First-principles data

According to DFT (r2SCAN), a defect pair of a Ti dopant on a Hf site and the H interstitial (Ti_Hf–H_i) in monoclinic HfO2 [P2_1/c] (charge 0, C1 symmetry, local vibrational mode: the 2nd highest of 3, a bend or wag of H across its bond to O) has a harmonic wavenumber shift Δν for ¹⁸O-for-¹⁶O substitution at one oxygen atom 0.98 Å from the defect's hydrogen of -2.0 cm^-1.

According to DFT (r2SCAN), a defect pair of Sn at a substitutional site and the H interstitial (Sn_C–H_i) in cubic diamond (C) (charge +1, nearly C3v symmetry, local vibrational mode: the highest of 2, mainly a stretch of C-H) has a H→D isotope shift of the defect's harmonic vibrational frequency of -886.5 cm^-1, a harmonic H/D frequency ratio with the defect's H replaced by D of 1.364 and a change in harmonic vibrational frequency when carbon-13 replaces one carbon-12 atom 1.03 Å from the defect's hydrogen of -8.5 cm^-1.

According to DFT (r2SCAN), Si on Ga's site next to a vacancy of Ga in zinc-blende GaAs [F-43m] (charge -2, Cs symmetry, local vibrational mode: the 3rd highest of 3) has an isotopic shift Δν in the harmonic approximation (³⁰Si relative to ²⁸Si at the Si atom of the defect) of -9.6 cm^-1.

At the DFT (r2SCAN) level, Al on Ga's site next to Si on Ga's site in wurtzite GaN [P63mc] (charge +1, Cs symmetry, local vibrational mode: the 7th highest of 9 found about its light atoms, in a phonon gap) (remark: its lab check passed, but had no case like this; further local modes may be missing) shows an isotopic shift Δν in the harmonic approximation (³⁰Si relative to ²⁸Si at the Si atom of the defect) of -3.8 cm^-1.